| Formula | Symmetry | Functional | Theoretical band gap [eV] |
|---|---|---|---|
| Cs2RbI3 | I4/mmm, tetragonal | HSE06@PBE | 4.70 |
| ordered Ge0.25Si0.75O2 | C2/m, monoclinic | WC | 3.64 |
| TaWC | P3m1, trigonal | PW91 | 0.00 |
| InBN2 | Aem2, orthorhombic | r²SCAN+rVV10 | 1.31 |